GGA-PBEsol predicts that monoclinic ordered CdAs0.5P1.5 (C2) has a conduction-band effective mass of 0.28 m_0.

PBEsol+D3(BJ) predicts that Bi2SeS2 (Pm) has a conduction-band effective mass of 0.18 m_0.